Formula & Case & Theory & Remark & Nuclear quadrupole coupling constant C_Q of ¹⁷O [MHz] \\
\hline
am-InGaZnO$_{4}$ & O atom (bonded to 1 In, 1 Ga and 1 Zn; to 2 In, 1 Ga and 1 Zn without the defect; 3.82 Å from the defect) at an O vacancy holding two H (charge 0; as two H on metals; the missing O was bonded to 1 In, 1 Ga and 1 Zn; nearest metals Ga at 1.8 Å, Zn at 2.2 Å, In at 2.3 Å, Zn at 2.8 Å and Ga at 3.6 Å) & HSE06 on r2SCAN geometries & such values missed their lab check; a learned potential made the glass; includes a lasting rearrangement of the glass & -2.57 \\
amorphous In-Ga-Zn oxide (In:Ga:Zn = 1:1:2) & O atom (bonded to 3 In and 1 Zn; 2.14 Å from the defect) at an O vacancy (charge +2; the missing O was bonded to 3 In and 1 Zn; nearest metals In at 2.1 Å, In at 2.2 Å, Zn at 2.4 Å, In at 2.8 Å and Zn at 3.5 Å) & HSE06 on r2SCAN geometries & such values missed their lab check; a learned potential made the glass; includes a lasting rearrangement of the glass & 1.43 \\